[r2SCAN] BaNi2Sn [R-3m, rhombohedral]: Bader volume averaged over Ba sites = 29.5 Å^3, Bader volume averaged over Ni sites = 18.2 Å^3, Bader volume averaged over Sn sites = 27.0 Å^3